With r2SCAN with HSE06 band edges, we obtain for Cl on O's site in BaZn(CO3)F2 [P63/m] (in the growth that favours it most) (remark: further charges may be stable) a formation energy with Fermi level in mid gap of 3.35 eV. Calculations on a C-for-O substitution in triclinic CaSi2O5 (2i, frac. coords. 0.07 0.2 0.39, growth conditions minimizing the defect's E_form) with r2SCAN with HSE06 band edges (remark: further charges may be stable) yield a formation energy with Fermi level in mid gap of 4.22 eV. Calculations on Nb on W's site in 2H-WTe2 [P63/mmc] (in the growth that favours it most) with r2SCAN+rVV10 with HSE06 band edges (remark: further charges may be stable) yield a formation energy with Fermi level in mid gap of -0.14 eV. With r2SCAN with HSE06 band edges, we obtain for a P-site vacancy in BaP8 [P-1] (2i, frac. coords. 0.1 0.38 0.67, growth conditions minimizing the defect's E_form) (remark: further charges may be stable) a formation energy with Fermi level in mid gap of 0.90 eV.